Relaxed structures from a DFT study of Fe on Si's site at the C core of the Lomer edge dislocation in SiC (F-43m)

They can include metastable forms and reference structures, such as a clean host or a free molecule. Learned potentials proposed many of the starting structures, and made any amorphous part.

The defect in the dipole's cell (C280FeSi279, net moment 4 μB), relaxed in r2SCAN:
560
Lattice="15.3561 -15.482 -1.5404 15.3562 15.482 1.5401 0 0 12.3218" pbc="T T T"
Si 15.319 -13.823 0.001
C 13.923 -12.654 0.001
C 16.974 -12.726 0
Si 15.753 -9.398 0
Si 18.831 -9.442 0
Si 12.744 -9.324 -0.001
Si 9.728 -9.231 0.008
C 20.434 -8.352 0
C 14.281 -8.266 0.001
C 17.317 -8.304 0
C 8.187 -8.216 -0.003
C 11.271 -8.216 0
Si 6.65 -5.168 -0.002
Si 9.725 -5.167 -0.002
Si 12.735 -5.075 -0.001
Si 15.732 -4.989 0
Si 18.822 -4.946 0
Si 21.967 -4.876 0
Si 25.121 -4.876 0
C 8.187 -4.181 -0.001
C 5.179 -4.063 -0.001
C 11.196 -4.063 -0.001
C 14.164 -3.909 -0.001
C 17.215 -3.86 0
C 20.34 -3.787 0
C 26.747 -3.787 0
C 23.544 -3.688 0
Si 7.038 -1.042 0
Si 9.337 -1.042 0
Si 4.178 -0.68 0
Si 12.196 -0.68 0
Si 1.127 -0.585 0
Si 15.248 -0.585 0
Si 18.354 -0.515 0
Si 28.734 -0.515 0
Si 21.553 -0.348 0
Si 25.535 -0.348 0
C 15.07 -14.908 1.541
Si 14.078 -11.565 1.541
Si 17.127 -11.633 1.54
C 18.763 -10.561 1.54
C 15.668 -10.49 1.54
C 12.682 -10.375 1.542
Si 8.187 -7.192 1.536
Si 11.273 -7.19 1.539
Si 14.29 -7.197 1.54
Si 17.328 -7.192 1.54
Si 20.436 -7.202 1.54
Si 23.544 -7.206 1.54
C 6.641 -6.183 1.538
C 9.733 -6.183 1.538
C 12.779 -6.121 1.539
C 15.789 -6.082 1.54
C 18.869 -6.073 1.54
C 21.989 -6.033 1.54
Si 8.187 -3.178 1.539
Si 5.251 -3.02 1.539
Si 11.124 -3.02 1.539
Si 14.04 -2.824 1.54
Si 17.096 -2.758 1.54
Si 20.258 -2.661 1.539
Si 26.83 -2.661 1.539
Si 23.544 -2.531 1.539
C 6.771 -2.052 1.54
C 9.603 -2.052 1.54
C 3.93 -1.762 1.54
C 12.444 -1.761 1.54
C 15.463 -1.672 1.54
C 18.558 -1.61 1.54
C 28.529 -1.61 1.54
C 21.773 -1.471 1.538
C 25.314 -1.471 1.538
Si 6.236 1.433 1.54
Si 10.139 1.433 1.54
Si 3.051 1.595 1.541
Si 13.324 1.595 1.541
Si 16.412 1.659 1.541
Si 19.432 1.755 1.544
Si 27.655 1.755 1.544
Si 22.25 2.112 1.542
Si 24.837 2.112 1.542
C 8.187 2.408 1.54
C 4.783 2.654 1.54
C 11.592 2.653 1.54
C 14.757 2.755 1.541
C 17.808 2.827 1.541
C 20.687 3.049 1.546
C 26.401 3.05 1.546
Si 6.623 5.946 1.54
Si 9.752 5.946 1.54
Si 12.9 6.039 1.54
Si 15.978 6.084 1.54
Si 18.987 6.158 1.539
Si 22.003 6.251 1.548
C 8.187 7.112 1.54
C 11.297 7.13 1.54
C 14.414 7.178 1.541
C 17.45 7.216 1.541
C 20.46 7.266 1.54
Si 18.996 10.407 1.539
Si 12.909 10.536 1.54
Si 15.999 10.492 1.54
C 14.516 11.622 1.54
C 17.567 11.573 1.54
C 23.544 3.35 1.625
Si 15.316 -13.822 3.081
C 13.919 -12.653 3.081
C 16.971 -12.726 3.081
Si 15.751 -9.397 3.081
Si 18.83 -9.442 3.08
Si 12.742 -9.319 3.081
Si 9.735 -9.199 3.087
C 20.433 -8.352 3.08
C 14.28 -8.264 3.081
C 17.316 -8.304 3.08
C 8.187 -8.195 3.082
C 11.277 -8.203 3.083
Si 6.649 -5.166 3.079
Si 9.726 -5.166 3.079
Si 12.736 -5.074 3.079
Si 15.733 -4.989 3.08
Si 18.822 -4.946 3.08
Si 21.967 -4.876 3.08
Si 25.121 -4.876 3.08
C 8.187 -4.181 3.079
C 5.178 -4.063 3.079
C 11.197 -4.063 3.079
C 14.165 -3.908 3.08
C 17.215 -3.86 3.08
C 20.341 -3.787 3.079
C 26.747 -3.787 3.079
C 23.544 -3.689 3.079
Si 7.038 -1.043 3.081
Si 9.337 -1.043 3.081
Si 4.178 -0.681 3.081
Si 12.196 -0.681 3.081
Si 1.127 -0.585 3.081
Si 15.248 -0.585 3.081
Si 18.353 -0.517 3.082
Si 28.735 -0.517 3.082
Si 21.55 -0.359 3.079
Si 25.537 -0.359 3.079
C 5.899 0.374 3.081
C 10.476 0.374 3.081
C 2.801 0.512 3.081
C 13.574 0.512 3.081
C 16.661 0.574 3.081
C 19.758 0.671 3.082
C 27.329 0.672 3.082
C 22.723 1.078 3.078
C 24.364 1.078 3.078
Si 8.187 3.576 3.081
Si 4.909 3.76 3.081
Si 11.465 3.76 3.081
Si 14.604 3.849 3.081
Si 17.653 3.917 3.081
Si 20.603 4.101 3.086
Si 26.484 4.101 3.086
Si 23.544 4.309 3.129
C 6.597 4.783 3.081
C 9.777 4.783 3.081
C 12.968 4.921 3.081
C 16.063 4.992 3.081
C 19.049 5.107 3.082
C 22.005 5.273 3.098
C 25.082 5.273 3.098
Si 11.295 8.28 3.081
Si 14.403 8.29 3.081
Si 17.441 8.285 3.08
Si 20.457 8.292 3.079
C 9.742 9.449 3.08
C 12.862 9.409 3.08
C 15.941 9.399 3.081
C 18.952 9.361 3.079
Si 14.635 12.724 3.08
Si 17.691 12.658 3.08
C 16.268 13.81 3.08
C 15.069 -14.908 4.621
Si 14.076 -11.565 4.621
Si 17.126 -11.633 4.621
C 18.762 -10.561 4.621
C 15.667 -10.49 4.621
C 12.68 -10.374 4.621
Si 8.187 -7.181 4.621
Si 11.277 -7.183 4.621
Si 14.29 -7.196 4.621
Si 17.328 -7.192 4.621
Si 20.436 -7.202 4.621
Si 23.544 -7.206 4.62
C 6.639 -6.177 4.621
C 9.736 -6.177 4.621
C 12.782 -6.117 4.621
C 15.79 -6.082 4.621
C 18.869 -6.073 4.62
C 21.989 -6.033 4.62
Si 8.187 -3.179 4.621
Si 5.251 -3.021 4.621
Si 11.124 -3.021 4.621
Si 14.04 -2.824 4.621
Si 17.096 -2.759 4.621
Si 20.256 -2.664 4.62
Si 26.831 -2.664 4.62
Si 23.544 -2.534 4.62
C 6.771 -2.053 4.621
C 9.603 -2.053 4.621
C 3.931 -1.762 4.621
C 12.444 -1.762 4.621
C 15.463 -1.672 4.621
C 18.558 -1.612 4.621
C 28.529 -1.612 4.621
C 21.772 -1.477 4.619
C 25.316 -1.477 4.619
Si 6.236 1.433 4.621
Si 10.139 1.433 4.621
Si 3.05 1.595 4.621
Si 13.325 1.595 4.621
Si 16.415 1.66 4.621
Si 19.437 1.757 4.622
Si 27.651 1.757 4.622
Si 22.255 2.09 4.624
Si 24.833 2.09 4.624
C 8.187 2.408 4.621
C 4.782 2.654 4.621
C 11.593 2.654 4.621
C 14.76 2.756 4.621
C 17.813 2.828 4.621
C 20.699 3.047 4.623
C 26.389 3.047 4.623
C 23.544 3.324 4.643
Si 6.623 5.946 4.621
Si 9.752 5.946 4.621
Si 12.901 6.039 4.621
Si 15.98 6.084 4.621
Si 18.989 6.163 4.621
Si 21.996 6.283 4.628
C 8.187 7.112 4.621
C 11.297 7.13 4.621
C 14.414 7.178 4.621
C 17.451 7.217 4.621
C 20.454 7.279 4.623
Si 18.995 10.408 4.62
Si 12.909 10.536 4.62
Si 15.998 10.493 4.62
C 14.515 11.622 4.62
C 17.566 11.574 4.62
Si 15.316 -13.821 6.161
C 13.919 -12.653 6.161
C 16.971 -12.726 6.161
Si 15.751 -9.397 6.161
Si 18.83 -9.442 6.161
Si 12.742 -9.319 6.16
Si 9.735 -9.199 6.154
C 20.433 -8.352 6.161
C 14.28 -8.264 6.161
C 17.317 -8.304 6.161
C 8.187 -8.195 6.159
C 11.277 -8.203 6.159
Si 6.649 -5.166 6.163
Si 9.726 -5.166 6.163
Si 12.736 -5.074 6.162
Si 15.733 -4.989 6.161
Si 18.822 -4.947 6.161
Si 21.967 -4.877 6.161
Si 25.121 -4.877 6.161
C 8.187 -4.181 6.162
C 5.178 -4.063 6.162
C 11.197 -4.063 6.162
C 14.164 -3.908 6.162
C 17.215 -3.86 6.161
C 20.34 -3.788 6.161
C 26.747 -3.788 6.161
C 23.544 -3.689 6.161
Si 7.038 -1.043 6.161
Si 9.337 -1.043 6.161
Si 4.178 -0.68 6.161
Si 12.196 -0.68 6.161
Si 1.127 -0.585 6.161
Si 15.248 -0.585 6.161
Si 18.353 -0.516 6.161
Si 28.734 -0.516 6.161
Si 21.55 -0.364 6.161
Si 25.538 -0.364 6.161
C 5.898 0.374 6.161
C 10.476 0.374 6.161
C 2.8 0.512 6.161
C 13.574 0.512 6.161
C 16.662 0.575 6.161
C 19.759 0.672 6.161
C 27.328 0.672 6.161
C 22.725 1.067 6.161
C 24.363 1.067 6.161
Si 8.187 3.576 6.161
Si 4.909 3.76 6.161
Si 11.466 3.76 6.161
Si 14.605 3.849 6.161
Si 17.655 3.917 6.161
Si 20.607 4.101 6.161
Si 26.48 4.102 6.161
Si 23.544 4.298 6.161
C 6.597 4.783 6.161
C 9.778 4.783 6.161
C 12.969 4.921 6.161
C 16.064 4.992 6.161
C 19.051 5.108 6.161
C 22.009 5.274 6.161
C 25.078 5.274 6.161
Si 11.295 8.28 6.161
Si 14.403 8.29 6.161
Si 17.441 8.286 6.161
Si 20.454 8.299 6.161
C 9.742 9.449 6.161
C 12.862 9.409 6.161
C 15.941 9.4 6.161
C 18.949 9.365 6.161
Si 14.635 12.723 6.161
Si 17.691 12.658 6.161
C 16.268 13.81 6.161
C 15.07 -14.908 7.7
Si 14.078 -11.565 7.701
Si 17.127 -11.633 7.701
C 18.763 -10.561 7.701
C 15.668 -10.49 7.701
C 12.682 -10.375 7.7
Si 8.187 -7.193 7.705
Si 11.273 -7.19 7.703
Si 14.29 -7.197 7.702
Si 17.328 -7.192 7.701
Si 20.436 -7.202 7.701
Si 23.544 -7.206 7.701
C 6.641 -6.183 7.704
C 9.733 -6.183 7.704
C 12.779 -6.121 7.703
C 15.789 -6.082 7.701
C 18.869 -6.073 7.701
C 21.989 -6.033 7.701
Si 8.187 -3.178 7.702
Si 5.251 -3.02 7.702
Si 11.124 -3.02 7.702
Si 14.04 -2.824 7.702
Si 17.095 -2.759 7.701
Si 20.256 -2.664 7.702
Si 26.831 -2.664 7.702
Si 23.544 -2.534 7.702
C 6.771 -2.052 7.702
C 9.603 -2.052 7.702
C 3.93 -1.762 7.702
C 12.444 -1.762 7.702
C 15.463 -1.672 7.701
C 18.558 -1.612 7.701
C 28.53 -1.612 7.701
C 21.771 -1.477 7.702
C 25.316 -1.477 7.702
Si 6.236 1.433 7.701
Si 10.139 1.433 7.701
Si 3.05 1.596 7.701
Si 13.325 1.596 7.701
Si 16.415 1.66 7.701
Si 19.437 1.757 7.7
Si 27.651 1.757 7.7
Si 22.255 2.09 7.698
Si 24.833 2.089 7.698
C 8.187 2.408 7.701
C 4.782 2.654 7.701
C 11.593 2.654 7.701
C 14.76 2.756 7.701
C 17.813 2.828 7.701
C 20.699 3.047 7.699
C 26.389 3.047 7.699
C 23.544 3.324 7.679
Si 6.623 5.946 7.701
Si 9.752 5.946 7.701
Si 12.901 6.039 7.701
Si 15.98 6.085 7.701
Si 18.989 6.163 7.701
Si 21.996 6.283 7.694
C 8.187 7.112 7.701
C 11.297 7.13 7.701
C 14.414 7.178 7.701
C 17.451 7.218 7.701
C 20.454 7.279 7.699
Si 18.995 10.408 7.702
Si 12.909 10.535 7.701
Si 15.998 10.492 7.701
C 14.516 11.622 7.701
C 17.566 11.574 7.702
Si 15.319 -13.823 9.24
C 13.923 -12.654 9.24
C 16.974 -12.726 9.241
Si 15.753 -9.398 9.241
Si 18.831 -9.442 9.241
Si 12.744 -9.324 9.243
Si 9.728 -9.231 9.234
C 20.434 -8.352 9.241
C 14.281 -8.266 9.241
C 17.317 -8.304 9.241
C 8.187 -8.216 9.245
C 11.271 -8.216 9.242
Si 6.65 -5.168 9.243
Si 9.725 -5.167 9.243
Si 12.735 -5.075 9.243
Si 15.732 -4.99 9.242
Si 18.822 -4.946 9.242
Si 21.967 -4.876 9.242
Si 25.121 -4.877 9.242
C 8.187 -4.181 9.242
C 5.179 -4.063 9.242
C 11.196 -4.063 9.242
C 14.164 -3.909 9.242
C 17.215 -3.86 9.242
C 20.34 -3.787 9.243
C 26.747 -3.787 9.243
C 23.544 -3.689 9.242
Si 7.038 -1.042 9.242
Si 9.337 -1.042 9.242
Si 4.178 -0.68 9.242
Si 12.196 -0.68 9.241
Si 1.127 -0.585 9.241
Si 15.248 -0.585 9.241
Si 18.353 -0.517 9.24
Si 28.735 -0.517 9.24
Si 21.55 -0.359 9.243
Si 25.538 -0.359 9.243
C 5.898 0.375 9.241
C 10.476 0.374 9.242
C 2.801 0.513 9.241
C 13.574 0.513 9.241
C 16.661 0.574 9.241
C 19.758 0.671 9.239
C 27.33 0.671 9.239
C 22.723 1.078 9.244
C 24.364 1.077 9.244
Si 8.187 3.577 9.241
Si 4.909 3.76 9.241
Si 11.465 3.76 9.241
Si 14.604 3.849 9.241
Si 17.653 3.917 9.241
Si 20.603 4.101 9.236
Si 26.484 4.101 9.236
Si 23.544 4.309 9.193
C 6.597 4.783 9.241
C 9.777 4.783 9.241
C 12.968 4.921 9.241
C 16.063 4.992 9.241
C 19.049 5.107 9.24
C 22.005 5.273 9.224
C 25.082 5.273 9.224
Si 11.295 8.28 9.241
Si 14.403 8.29 9.241
Si 17.441 8.285 9.242
Si 20.458 8.292 9.243
C 9.742 9.449 9.242
C 12.862 9.409 9.242
C 15.941 9.399 9.241
C 18.952 9.361 9.243
Si 14.636 12.723 9.241
Si 17.691 12.658 9.242
C 16.268 13.81 9.242
C 23.544 3.35 10.697
C 15.07 -14.907 10.782
Si 14.093 -11.569 10.782
Si 17.133 -11.633 10.782
C 18.766 -10.561 10.782
C 15.678 -10.49 10.782
C 12.706 -10.379 10.782
Si 8.187 -7.198 10.782
Si 11.271 -7.195 10.782
Si 14.289 -7.198 10.782
Si 17.327 -7.192 10.782
Si 20.436 -7.202 10.782
Si 23.544 -7.206 10.782
C 6.643 -6.186 10.782
C 9.732 -6.186 10.782
C 12.777 -6.124 10.782
C 15.789 -6.083 10.782
C 18.869 -6.073 10.782
C 21.989 -6.033 10.782
Si 8.187 -3.178 10.782
Si 5.251 -3.02 10.782
Si 11.124 -3.02 10.782
Si 14.04 -2.824 10.782
Si 17.096 -2.758 10.782
Si 20.257 -2.661 10.783
Si 26.83 -2.661 10.783
Si 23.544 -2.531 10.782
C 6.771 -2.051 10.782
C 9.603 -2.052 10.782
C 3.93 -1.761 10.782
C 12.444 -1.761 10.782
C 15.463 -1.672 10.782
C 18.558 -1.61 10.782
C 28.529 -1.61 10.782
C 21.773 -1.471 10.784
C 25.315 -1.471 10.784
Si 6.236 1.433 10.782
Si 10.138 1.433 10.782
Si 3.051 1.595 10.782
Si 13.324 1.595 10.781
Si 16.412 1.659 10.781
Si 19.432 1.755 10.778
Si 27.656 1.755 10.778
Si 22.25 2.112 10.779
Si 24.837 2.111 10.779
C 8.187 2.408 10.782
C 4.783 2.654 10.782
C 11.592 2.654 10.782
C 14.757 2.756 10.782
C 17.808 2.828 10.781
C 20.687 3.049 10.776
C 26.401 3.049 10.776
Si 6.623 5.946 10.782
Si 9.752 5.946 10.782
Si 12.9 6.039 10.782
Si 15.978 6.084 10.782
Si 18.987 6.158 10.783
Si 22.003 6.251 10.774
C 8.187 7.112 10.782
C 11.297 7.13 10.782
C 14.414 7.178 10.782
C 17.45 7.216 10.781
C 20.46 7.266 10.782
Si 18.996 10.407 10.783
Si 12.909 10.535 10.782
Si 15.999 10.492 10.782
C 14.516 11.622 10.782
C 17.567 11.573 10.782
C 5.899 0.375 12.322
C 10.476 0.374 12.322
C 2.801 0.513 12.322
C 13.574 0.513 12.322
C 16.661 0.575 12.322
C 19.759 0.676 12.322
C 27.329 0.676 12.322
C 22.723 1.1 12.322
C 24.364 1.099 12.322
Si 8.187 3.577 12.322
Si 4.911 3.76 12.322
Si 11.463 3.76 12.322
Si 14.598 3.848 12.322
Si 17.638 3.913 12.322
Si 20.57 4.082 12.322
Si 26.517 4.082 12.322
Fe 23.544 4.286 12.322
C 6.598 4.783 12.322
C 9.777 4.783 12.322
C 12.964 4.921 12.322
C 16.053 4.991 12.322
C 19.025 5.103 12.322
C 21.929 5.258 12.322
C 25.158 5.257 12.322
Si 11.295 8.28 12.322
Si 14.404 8.289 12.322
Si 17.442 8.284 12.322
Si 20.46 8.287 12.322
C 9.742 9.449 12.322
C 12.862 9.409 12.322
C 15.942 9.399 12.322
C 18.954 9.358 12.322
Si 14.635 12.724 12.322
Si 17.691 12.658 12.322
C 16.268 13.81 12.322
